Task: estimate the GGA-PBEsol result for lithium niobite (LiNbO₂).
Answer: direction-averaged optical dielectric constant 8.616

Q: What does MACE-MPA-0 (machine-learned potential) give for MnFeCo (I4mm, no. 107)?
A: The compression modulus is 93 GPa.

Q: What does AM05 give for Ni₈In₂Se (P4/mmm, no. 123) (lattice fixed to that of Pd₈In₂Se) (remark: doubtful)?
A: The electronic density of states near the Fermi level (within about 0.4 eV) is 1.081 states/eV per atom.

Q: What does SevenNet-0 (machine-learned potential) give for KCdF₃ (Pm-3m, no. 221) (lattice fixed to that of KMnF₃)?
A: The compression modulus is 112 GPa.

Task: estimate the MACE-MPA-0+D3(BJ) (machine-learned potential) result for ordered Hg₀.₅Zn₀.₅S (P6₃mc, no. 186) (uniaxial [11-20] strain of +0.8%).
Answer: lowest Γ-point phonon frequency excluding acoustic modes (imaginary reported as negative) 26.60 cm⁻¹

Task: estimate the LDA result for hexagonal ReB₂ (P6₃/mmc, no. 194) (uniaxial [1-100] strain of +2%).
Answer: electronic density of states near the Fermi level (within about 0.2 eV) 0.213 states/eV per atom

Q: What does LDA (VWN) give for SrPd2BiP (I4mm)?
A: The electronic density of states near the Fermi level (within about 0.2 eV) is 0.448 states/eV per atom.

Task: estimate the GW (G0W0 from PBE) result for CdZnTe2 (P-4m2).
Answer: computed band gap 1.7 eV

Q: What does r²SCAN give for TaC (P6₃/mmc, no. 194) (initially NiAs-type)?
A: The electronic density of states near the Fermi level (within about 0.2 eV) is 0.354 states/eV per atom and the total energy with respect to the NaCl-type structure is 341.1 meV/atom.

Q: What does revPBE+SOC give for InPtAgGa (F-43m) (remark: doubtful)?
A: The electronic density of states near the Fermi level (within about 0.2 eV) is 0.291 states/eV per atom.

Q: What does HSE03 give for LaYO3 (P3m1) (on the lattice of LaScO3)?
A: The computed Eg (direct) is 5.793 eV.

Task: estimate the r²SCAN result for AlLa (Pm-3m, no. 221) (remark: without LO-TO splitting).
Answer: highest Γ-point phonon frequency 190 cm⁻¹

Q: What does GGA-PBE give for Ag3Cu3Sn2 (Pm) (+1% uniaxial strain along [100]) (remark: doubtful: the k-mesh, or the interpolation on it, may be too coarse)?
A: The electronic density of states near the Fermi level (within about 0.2 eV) is 0.258 states/eV per atom.

Q: What does PET-MAD-S 1.6 (machine-learned potential) give for Rb₅NaSe₃ (P-62m, no. 189)?
A: The V/N is 41 Å³ per atom.

Task: estimate the GGA-PBE result for Nb₂CoAlS₂ (Pm, no. 6) (uniaxial [100] strain of -0.5%).
Answer: V/N 15 Å³ per atom

Q: What does LDA give for HfZrTiTe₆ (R3, no. 146)?
A: The electronic density of states near the Fermi level (within about 0.2 eV) is 0.404 states/eV per atom.

Q: What does HSE give for PbHgSeTe (P63mc) (+0.8% biaxial strain in the (0001) plane)?
A: The computed Eg (direct) is 0.970 eV.

Q: What does GGA-PBE give for Ti₂PtNiSn₂ (R3m, no. 160)?
A: The electron effective mass m* is 1.48 m_0.

Q: What does rev-vdW-DF2 give for Ge₈S₂Se₅Te (Pm, no. 6)?
A: The harmonic mean of the directional hole effective masses is 0.409 m_0.

Q: What does GGA-PBEsol give for Cu₂AlSn (P-6m2, no. 187)?
A: The heat of formation is -0.1 eV per atom.

Task: estimate the PET-OMAD-S (machine-learned potential) result for InGaAsSb (Pmm2, no. 25) (biaxially strained by +0.75% in the (001) plane).
Answer: energy relative to the unstrained structure 0.665 meV/atom and average in-plane stress (σxx + σyy)/2 (tensile > 0) 0.502 GPa

Q: What does GFN1-xTB (tight binding) give for Ga₃Al₃P₅As (P3m1, no. 156) (+1% (0001) biaxial strain, out-of-plane dimension fixed)?
A: The energy relative to the unstrained structure is 2.140 meV/atom and the average in-plane stress (σxx + σyy)/2 (tensile > 0) is 1.555 GPa.

Task: estimate the LAK result for SnPbSi₆ (R3m, no. 160) (remark: doubtful: it includes the strain energy of another functional's geometry).
Answer: heat of formation 0.3 eV per atom

Q: What does GLLB-SC give for ordered Hf₀.₅Zr₀.₅S₂ (P-3m1, no. 164) (uniaxial [1-100] strain of -1.6%)?
A: The electron effective mass m* is 0.60 m_0.

Task: estimate the GGA-PBEsol result for B2 LaHg (biaxially strained by +3% in the (001) plane).
Answer: lowest Γ-point phonon frequency excluding acoustic modes (imaginary reported as negative) 76.47 cm⁻¹

Q: What does LDA (VWN) give for ordered Mg₀.₅Hg₀.₅Se (R-3m, no. 166) (remark: doubtful)?
A: The electronic density of states near the Fermi level (within about 0.2 eV) is 0.230 states/eV per atom.

Task: estimate the GFN1-xTB (tight binding) result for ordered Ga₀.₂Al₀.₈P (Imm2, no. 44) (uniaxial [010] strain of +0.5%).
Answer: energy relative to the unstrained structure 0.170 meV/atom and uniaxial tensile stress (negative in compression) 0.495 GPa

Q: What does EAM (force field) give for FePt₂Ni₉ (P4/mmm, no. 123) (biaxially strained by +3% in the (110) plane)?
A: The V/N is 12 Å³ per atom.

Q: What does GGA-PBE give for NiSi (Pmmn, no. 59)?
A: The total density of states (TDOS) at EF is 0.271 states/eV per atom and the average vF is 5.913 10⁵ m/s.

Task: estimate the GGA-PBEsol result for InTl₂GaSe₄ (P2/m, no. 10) (biaxially strained by +0.5% in the (001) plane).
Answer: a-axis lattice constant 6.847 Å, b lattice parameter 3.931 Å, c-axis lattice parameter 7.460 Å, ρ_calc 7.519 g cm⁻³, ⟨dNN⟩ 2.799 Å and minimum distance from In to its nearest neighbors 2.753 Å

Q: What does GGA-PBEsol give for CuZn (Pm-3m) (on the lattice of AuZn)?
A: The electronic density of states near the Fermi level (within about 0.2 eV) is 0.279 states/eV per atom and the average vF is 13.14 10⁵ m/s.

Q: What does GGA-PBE give for ilmenite-type ZnSiO₃ (uniaxial [1-100] strain of -1.5%)?
A: The c-axis lattice parameter is 14.05 Å, the ρ_calc is 5.064 g cm⁻³, the ⟨dNN⟩ is 1.823 Å, the minimum distance from Zn to its nearest neighbors is 1.974 Å, the maximum first-shell Zn–neighbour separation r_max is 2.004 Å and the mean transverse normal strain is 0.520 %.
As measured, unstrained ZnSiO3 (ilmenite, R-3) has a = 4.746, c = 13.757 Å and a density of 5.253 g/cm³ (X-ray density, powder X-ray diffraction).